Simulation summary

MACE-MPA-0 (machine-learned potential) predicts that a neutral Pt antisite on the Cu site (next to 7 Cu and 5 Pt) in Pt₃NiCu₄ intermetallic (#38) (32-atom cell, from the pure elements) has a defect formation enthalpy ΔHf of 0.22 eV.
r2SCAN gives a neutral Cd antisite on the P site in platinum cadmium phosphide Pt₅CdP (#123) (28-atom cell, from the pure elements) (remark: doubtful) a defect formation enthalpy ΔHf of 3.50 eV.
PBEsol gives a neutral As antisite on the Se site (site 1 of 2) in Y₄SbAsSe₂ (#10) (32-atom cell, from the pure elements) a defect formation enthalpy ΔHf of 0.56 eV.
HSE06 gives a neutral interstitial Xe atom in strontium gold gallium germanide Sr₂AuGa₄Ge₃ (#115) (40-atom cell, from the pure elements) (remark: doubtful: it includes the strain energy of another functional's geometry) a defect formation enthalpy ΔHf of 6.25 eV.